DFT results

[r2SCAN] Ba2H3I (P-3m1): hole mass (in the ab plane) = 0.33 m_e, hole mass (along c) = 36 m_e
[r2SCAN+rVV10] C5H5CuN4 (Pca21): hole mass (along c) = 3.1 m_e, hole mass (along a) = 5.3 m_e, hole mass (along b) = 5.4 m_e
[r2SCAN] Ta3O7F (Cmmm): hole mass (along b) = 2.0 m_e, hole mass (along a) = 3.6 m_e, hole mass (along c) = 3.7 m_e
[r2SCAN+rVV10] C21H36O8 (P1): hole mass (at 5° from b) = 31 m_e
[r2SCAN+U] CrZrF6 (I4/mmm): hole mass (in the ab plane) = 39 m_e, hole mass (along c) = 22 m_e
[r2SCAN] K2CrWN4 (P1): hole mass (at 13° from b) = 0.64 m_e, hole mass (at 22° from [101]) = 2.0 m_e, hole mass (at 7° from [10−1]) = 2.1 m_e
[r2SCAN] PdPO4·H2O (C2/c): hole mass (along b) = 3.1 m_e, hole mass (at 3° from the normal to the ab plane) = 3.2 m_e, hole mass (at 3° from a) = 13 m_e
[r2SCAN] LaY3Al4O12 (R32): hole mass (in the ab plane) = 2.5 m_e, hole mass (along c) = 1.0 m_e
[r2SCAN] Pa2PoO7 (R-3m): hole mass (in the ab plane) = 2.7 m_e, hole mass (along c) = 1.3 m_e
[r2SCAN+U+rVV10] CoMn2O6 (C2/m): hole mass (at 5° from the normal to the ab plane) = 2.5 m_e, hole mass (at 5° from a) = 2.9 m_e, hole mass (along b) = 3.4 m_e
[r2SCAN] Sr2LaRuO6 (C2/m): hole mass (at 14° from the normal to the bc plane) = 2.7 m_e, hole mass (along b) = 6.6 m_e, hole mass (at 14° from c) = 7.2 m_e
[r2SCAN+rVV10] TlSmGeBr6 (P312): hole mass (in the ab plane) = 1.3 m_e, hole mass (along c) = 2.1 m_e
[r2SCAN] BaMoON2 (C2221): hole mass (along b) = 1.5 m_e, hole mass (along a) = 2.0 m_e, hole mass (along c) = 2.9 m_e
[r2SCAN+rVV10] Na3Mg2PaTe6 (C2/m): hole mass (along b) = 0.57 m_e, hole mass (at 9° from a) = 0.81 m_e, hole mass (at 9° from the normal to the ab plane) = 2.7 m_e
[r2SCAN+rVV10] C8H14N4O (P-1): hole mass (at 16° from [1−10]) = 4.2 m_e, hole mass (at 18° from [101]) = 11 m_e, hole mass (at 30° from [11−1]) = 18 m_e
[r2SCAN+rVV10] K2TcOCl5 (Pnma): hole mass (along b) = 3.2 m_e, hole mass (along a) = 41 m_e
[r2SCAN] Zr4O5N2 (P1): hole mass (at 3° from [110]) = 0.56 m_e, hole mass (at 9° from the normal to the ab plane) = 2.2 m_e, hole mass (at 9° from [1−10]) = 2.9 m_e
[r2SCAN] KGaS2 (C2/c): hole mass (along a) = 1.4 m_e, hole mass (along b) = 1.4 m_e
[r2SCAN+U] In2WO4 (P-3m1): hole mass (in the ab plane) = 1.1 m_e, hole mass (along c) = 0.78 m_e
[r2SCAN+rVV10] C8H8Cl2CuNO2 (P-1): hole mass (at 12° from [10−1]) = 42 m_e
[r2SCAN] K2Li14Zr3O14 (Immm): hole mass (along a) = 1.1 m_e, hole mass (along b) = 11 m_e, hole mass (along c) = 15 m_e
[r2SCAN+rVV10] Rb2MnCr2Se6 (C2/m): hole mass (along a) = 1.1 m_e, hole mass (along b) = 1.1 m_e, hole mass (normal to the ab plane) = 29 m_e
[r2SCAN+U] AcCoAsO6 (C2): hole mass (at 20° from c) = 3.1 m_e, hole mass (along b) = 4.4 m_e, hole mass (at 20° from the normal to the bc plane) = 10 m_e
[r2SCAN+U] TmMnO3 (P63cm): hole mass (in the ab plane) = 4.4 m_e, hole mass (along c) = 20 m_e